| Compound | Case | Functional | Absolute value of the imaginary frequency [1/cm] | Cu–Al bond length (additional bond between the reactants) [angstrom] | Bond order (Mayer) of the additional Cu···Al bonding interaction between the reactants | net charge of the first reactant fragment from Hirshfeld population analysis [e] |
|---|---|---|---|---|---|---|
| transition state of the gas-phase ligand exchange Cu(Me-amd) + Al(CH3)3 → Cu(CH3) + Al(Me-amd)(CH3)2 | singlet path, step 2 of 2; Me-amd: N,N'-dimethylacetamidinate | ωB97X-D3(BJ) | 86 | 2.54 | 0.22 | 0.32 |